| Crystal | System | Method | Remark | Minimum adsorbate–substrate bond length d(Cl–La) [angstrom] | Longest Cl–La bond length to the surface [angstrom] | Height above the topmost non-hydrogen atom of the adsorbate-free surface [angstrom] |
|---|---|---|---|---|---|---|
| clean hexagonal La2O3(0001) | Cl atom (bonded to 3 La of the surface) of reacted Si2Cl6 (split into Cl4Si2 (on La and O) and 2 × Cl (on La)), coverage = 0.83/nm2 | r2SCAN+rVV10 | other products may be lower | 3.01 | 3.26 | 1.6 |